β-Ga2O3, H–Zn complex (H_i–Zn_Ga), on the Ga site with 4 O neighbours at a mean 1.84 Å, net spin 1 μB at charge +1 and 0 μB at charge 0 | r2SCAN (remark: such energies were too low in their lab check) | vertical emission energy if radiative (electron capture at charge +1) 2.12 eV
Si dangling bond with three O back bonds near the interface of SiO2 on 4H-SiC{0001} polar faces, 4.6 Å into the amorphous SiO2 from interface 1, the Si face, (0001), of 4H-SiC against SiO2, total charge 0, reaction: Si• + HF → Si-F + H | LC-ωPBE (remark: one path at one site in one model; an end point may not be fully relaxed; not checked against measurements) | reaction energy from separated reactants to separated products -1.01 eV
ZnO, In–Ag complex (InZn–AgZn), charge +1, spin 1/2, about C1 symmetry, nucleus: Ag with 4 O at 2.06 to 2.38 Å, part of the defect and with the most spin | r2SCAN on HSE06 geometries (remark: transition-metal guests' couplings missed their lab check; the orbital term is left out, and may be large) | isotropic ¹⁰⁷Ag hyperfine coupling a 28.4 MHz | axial ¹⁰⁷Ag hyperfine coupling b (A∥ = a + 2b) 20.9 MHz
bare TiO2(110) (rutile), reaction H2O → OH* + H* (dissociative adsorption), 1.15 nm² cell | transition-state theory on ωB97M-V//r2SCAN+rVV10 (remark: r2SCAN+rVV10 missed its lab check on barriers; sensitive to the slab's thickness) | log10 of the rate constant of crossing the barrier in s⁻¹ (from the adsorbed state, 100 °C) 10.0 | log10 of the rate constant of crossing the barrier in s⁻¹ (from the adsorbed state, 200 °C) 10.5 | log10 of the rate constant of crossing the barrier in s⁻¹ (from the adsorbed state, 300 °C) 10.9 | log10 of the rate constant of crossing the barrier in s⁻¹ (from the adsorbed state, 400 °C) 11.1
amorphous In-Ga oxide (In:Ga = 1:2), Ga atom (bonded to 5 O; 2.67 Å from the defect) at interstitial H (charge -1; as a hydroxyl; nearest metals Ga at 2.4 Å, In at 2.6 Å, Ga at 2.7 Å, Ga at 2.8 Å and Ga at 3.1 Å) | r2SCAN (remark: not checked against measurements; a learned potential made the glass; metals trap two of the electrons, and in HSE06 such forms are almost never as stable as charge +1; includes a lasting rearrangement of the glass; without the cell's charged background, about 0.2 eV higher per unit of positive charge; with the core hole its sign may differ) | initial-state Ga 1s binding-energy shift (relative to its element's mean in the defect-free film) -0.36 eV | initial-state Ga 1s binding-energy shift (relative to the same atom without the defect) -0.04 eV
clean (100) surface of germanium with p(2×2) ordering of buckled dimers, Ge atom (in Cl2Ge; bonded to 2 Cl, and to Ge of the surface) of reacted GeCl4 (split into Cl2Ge (on Ge) and 2 × Cl (on Ge)), coverage 0.78 per nm² | r2SCAN on r2SCAN+rVV10 geometries (remark: other products may be lower; less sure, as electrons probably drifted into a level that the hole pulls down) | Bader charge of Ge (with the core hole, counting its charge) 0.78 e | adsorbate's gain of Bader electrons with the core hole (which overstates the charge transfer) 0.69
the aqueous cleavage of the In-O bond of In(OH)2(H2O)-OIn(OH)2(H2O) (a cluster model of In2O3) by HO2⁻ (keeping its O-O bond), 3 further explicit waters, etchant at 1 mol/L, a path on which the metal first binds the new group | ωB97M-V/SMD//B3LYP-D4 (remark: this method missed its lab check; includes the metal's uptake of water; the metal may hold too few waters; forms with a further bridge, which can be much lower, were left out) | electronic energy of the reactant complex relative to the separated reactants -151.2 kJ/mol | electronic energy of the second transition state relative to the separated reactants (H transfer) -132.0 kJ/mol
4H-SiC [P63mc, hexagonal], O–Cl complex (O_i–Cl_C), 4H polytype, charge +3, on the C site with 4 Si at 1.88 to 1.90 Å, atom: Cl with 4 Si at 2.25 to 2.34 Å and 1 O at 2.55 Å, part of the defect | PBEsol ΔSCF on r2SCAN geometries (remark: such values missed their lab check, which had only other elements) | core-level Cl 2p binding-energy shift (relative to Cl on C's site at charge +3) -0.04 eV
GaN, vacancy–Cd complex (VGa–CdGa), net spin 2 μB at charge -2 and 1 μB at charge -3 | HSE06 (remark: the pair isn't bound at some charges) | mass-weighted displacement ΔQ between the charge states (-2/-3) 1.69 amu^½ Å | largest displacement of an atom between the charge states (-2/-3) 0.10 Å
N vacancy plus H close to the interface between HfO2 and the (0001) face of GaN, 1.5 Å into the GaN from interface 1, the Ga face, (0001), of GaN against HfO2 | TASK (remark: one site in one model; includes a wider rearrangement of the stack; its depth differs with its charge; the same calculation in HSE06 missed its lab check) | transition level above valence band of GaN (0/-2) 2.92 eV
bixbyite In2O3, N-for-O substitution (NO), net spin 2 μB at charge +3 and 1 μB at charge +2 | HSE06 (remark: the host also self-traps holes; from an extrapolated curve; such barriers missed their lab check, and real ones can be far lower) | Marcus capture barrier (hole capture at charge +2) 0.00 eV
GaP, vacancy–Si complex (VP–SiGa), charge 0, atom: Si with 3 P at 2.32 to 2.35 Å, part of the defect | PBEsol ΔSCF on r2SCAN geometries (remark: such values missed their lab check; one k-point can split like atoms by about 0.3 eV; the frozen core may make Si's shifts 10 to 20% too large) | core-level Si 2p binding-energy shift (relative to Si on Ga's site at charge +1) -1.55 eV
gas-phase dissociative ionization e⁻ + Hf(OMe)4(OMe2) → Hf(OMe)4 + Me2O⁺ + 2 e⁻ | PBE0-D3(BJ)//ωB97X-D3(BJ) (remark: not checked against measurements) | thermochemical threshold energy at 0 K 9.98 eV
WSi2 [I4/mmm, tetragonal], Si vacancy (VSi) | RPBE + transition-state theory with r2SCAN vibrations (remark: the same calculation in r2SCAN missed its lab check on diffusion in compounds) | log10 of the defect's own diffusion coefficient in cm²/s at 300 °C (in the basal plane) -7.3
O vacancy near the amorphous Al2O3/β-Ga2O3(-201) interface, 6.0 Å into the β-Ga2O3 from interface 1, at a site bonded to 4 Ga, Fermi level at the VBM of β-Ga2O3, against O2 molecules | HSE06 (remark: one site in one model; not checked against measurements) | formation energy (charge +2) -1.48 eV | formation energy (charge +1) 2.12 eV | formation energy (charge 0) 4.96 eV
reaction cyclo[CH(SiH)CHCHCHCH]* → (Cp)* + SiH* on Si/Ti-terminated Ti5Si3(0001) | r2SCAN+rVV10//rev-vdW-DF2 (remark: not checked against measurements; run without spin, with rev-vdW-DF2's change with spin added; the program warned about an electronic state) | reaction energy (each species adsorbed separately) -1.09 eV
Ru(C6H6)(chd)* → Ru(cyclo[CCHCHCHCHCH])(chd)* + H* on the Ru(0001) surface carrying 7.5 adsorbed CO per nm², 1.59 nm² cell, chd: 1,3-cyclohexadiene | r2SCAN+rVV10//rev-vdW-DF2 (remark: this method puts whole depositions too far uphill; an adsorbate's ring lies on the surface, and has nearly left its metal) | reaction energy (each species adsorbed separately) -1.64 eV
indium zinc oxide (amorphous, 2 In per 1 Zn), O atom (bonded to 3 In and 1 Zn; 2.97 Å from the defect) at interstitial H (charge -1; as a hydroxyl; nearest metals In at 2.4 Å, In at 2.5 Å, In at 2.6 Å, Zn at 2.6 Å and In at 2.9 Å) | r2SCAN (remark: not checked against measurements; a learned potential made the glass; the structure isn't a minimum in HSE06; it may ionize in a larger cell; metals trap two of the electrons, and in HSE06 such forms are almost never as stable as charge +1; includes a lasting rearrangement of the glass; without the cell's charged background, about 0.2 eV higher per unit of positive charge; with the core hole its sign may differ) | initial-state O 1s binding-energy shift (relative to its element's mean in the defect-free film) 0.56 eV | initial-state O 1s binding-energy shift (relative to the same atom without the defect) 0.35 eV
low-cristobalite SiO2(101) (single-silanol coverage: 4.9 nm⁻²), band of the umbrella of CH3 bonded to N (mixed with the antisymmetric deformation of CH3 bonded to N; 6 modes per cell) at the reacting site after the step Hf-O-H* + Hf(NMe2)4 → Hf-O-Hf(NMe2)3* + HNMe2 (earlier: HfCl4 binds at O-H and loses Cl as HCl, then H2O replaces the grafted group's Cl with OH, releasing HCl (three times)), 1.6 nm² cell | rev-vdW-DF2 (remark: not checked against measurements; the product may have lower forms) | infrared intensity (per cell, field normal to the surface) 31 km/mol
reaction Ni(CH2CHCH2)2* → Ni(CH2CHCH2)(CH2CHCH)* + H* on Al/Ni-terminated NiAl(110) precovered with 10.7 H per nm², 0.94 nm² cell | harmonic transition-state theory on RPBE//rev-vdW-DF2 (remark: the layer rearranges into a higher form than its reference, and a lower one may exist; may be too fast, as any rise to the separated fragments isn't counted; the reactant is unbound in this method, so this means little) | log10 of the forward rate constant in s⁻¹ (200 °C) -1.0 | log10 of the forward rate constant in s⁻¹ (300 °C) 1.5 | log10 of the forward rate constant in s⁻¹ (400 °C) 3.2
zinc-blende SiGe, vacancy–P complex (VGe–PGe), an ordered alloy, net spin 1 μB at charge 0 and 0 μB at charge -1 | DD-r2SCAN (remark: the same atoms are lower as another defect; it has rearranged away from the named sites) | mass-weighted displacement ΔQ between the charge states (0/-1) 6.46 amu^½ Å | largest displacement of an atom between the charge states (0/-1) 0.66 Å
AlN, Zr–Zn complex (ZrAl–ZnAl), charge -1, spin 1/2, about Cs symmetry, nucleus: Zn with 4 N at 1.99 to 2.06 Å, part of the defect, 2.87 Å from the atom with the most spin | PBEsol on HSE06 geometries (remark: the isotropic part lacks core polarization) | isotropic ⁶⁷Zn hyperfine coupling a -1.50 MHz | axial ⁶⁷Zn hyperfine coupling b (A∥ = a + 2b) -1.00 MHz
HfO2(-111) (monoclinic, hydroxylated, 2.3 terminal OH nm⁻² + 2.3 bridging OH nm⁻²), surface Hf atom (bonded to 5 O, and to O of the adsorbate; 1.5 Å below the adsorbate-free surface's top heavy atom) beside intact adsorbed HCHO, coverage 0.76 per nm² | r2SCAN on r2SCAN+rVV10 geometries (remark: a bond of the surface opens) | Bader charge of Hf (ground state) 2.67 e | Bader charge of Hf (with the core hole, counting its charge) 2.83 e
clean α-Al2O3(0001) surface, ordered monolayer of the carboxylic acid C7HF5O2 (R-COOH → RCOO* + H*, R = pentafluorophenyl, H* on a surface anion), 3.41 molecules per nm², 2 per cell | rev-vdW-DF2 (remark: not checked against measurements) | reaction energy per molecule (from the uncoated surface and the gas, negative if favourable) -2.74 eV | reaction energy per area (from the uncoated surface and the gas, negative if favourable) -9.3 eV/nm²